When Cd-substituted AlAs (F-43m, Al-site dopant fraction 6.25%, dopant concentration 1.4×10²¹ cm⁻³) (regularly spaced neutral dopants, constrained to the pristine r2SCAN cell, no SO coupling) is calculated with LAK on r2SCAN geometries (remark: the same calculation in HSE06 missed its lab check; the mass is rough, as the band is strongly mixed), the optical m* for p-type carriers is 0.622 m_0 and the bare plasma frequency ωp is 1.74 eV.
We ran LAK on r2SCAN geometries on InAlP2 (P-4m2) with C on 6.25% of the P sites (1.4×10²¹ cm⁻³) (ordered alloy, periodic array of neutral dopants, at the undoped r2SCAN lattice, no spin-orbit coupling) (remark: the same calculation in HSE06 missed its lab check) and found that its optical m* for p-type carriers is 0.758 m_0 and its bare plasma frequency ωp is 1.57 eV.
When Ca-substituted GaAs (F-43m, Ga-site dopant fraction 6.25%, dopant concentration 1.4×10²¹ cm⁻³) (regularly spaced neutral dopants, constrained to the pristine r2SCAN cell, no SO coupling) is calculated with HSE06 on r2SCAN geometries (remark: this method missed its lab check; the mass is rough, as the band is strongly mixed), the optical m* for p-type carriers is 0.643 m_0 and the bare plasma frequency ωp is 1.72 eV.
We ran LAK on r2SCAN geometries on F-43m CdTe containing 9.0×10²⁰ cm⁻³ of Cu_Cd defects (6.25% of Cd sites) (ordered doping with neutral centers, lattice parameters constrained to undoped r2SCAN+rVV10 values, excluding spin-orbit coupling) (remark: the same calculation in HSE06 missed its lab check; the mass is rough, as the band is strongly mixed) and found that its optical m* for p-type carriers is 0.686 m_0 and its bare plasma frequency ωp is 1.35 eV.
When GaP (F-43m) with C on 3.12% of the P sites (7.7×10²⁰ cm⁻³) (periodic array of neutral dopants, at the undoped r2SCAN lattice, no spin-orbit coupling) is calculated with HSE06 on r2SCAN geometries (remark: this method missed its lab check), the optical m* for p-type carriers is 0.457 m_0 and the bare plasma frequency ωp is 1.53 eV.
When Cd-substituted AlP (F-43m, Al-site dopant fraction 6.25%, dopant concentration 1.5×10²¹ cm⁻³) (regularly spaced neutral dopants, constrained to the pristine r2SCAN cell, no SO coupling) is calculated with r2SCAN (remark: the same calculation in HSE06 missed its lab check; the mass is rough, as the band is strongly mixed), the optical m* for p-type carriers is 0.709 m_0 and the bare plasma frequency ωp is 1.72 eV.
We ran HSE06 on r2SCAN geometries on F-43m SiGe containing 7.3×10²⁰ cm⁻³ of Be_Ge defects (3.12% of Ge sites) (neutral dopants arranged periodically in an ordered alloy, fixed undoped r2SCAN cell, without spin-orbit interaction) (remark: this method missed its lab check) and found that its optical m* for p-type carriers is 0.347 m_0 and its bare plasma frequency ωp is 2.41 eV.
We ran LAK on r2SCAN geometries on gallium-doped Si3Ge (P-4m2) containing 2.5×10²⁰ cm⁻³ of substitutional Ga_Si (0.694% of that sublattice) (long-range-ordered alloy, q = 0 dopant with periodic images, nearest neighbors 2 Si and 2 Ge, r2SCAN lattice of the undoped host, site point group mm2, no SOC) (remark: the same calculation in HSE06 missed its lab check; another form is close in energy, and other methods may prefer it) and found that its optical m* for p-type carriers is 0.340 m_0 and its bare plasma frequency ωp is 1.01 eV.